DFT results

## Cd$_3$MgO$_4$ in Pm$\bar{3}$m, #221
PET-OMat-S (machine-learned potential) results
V/N: 12.9 Å^3/atom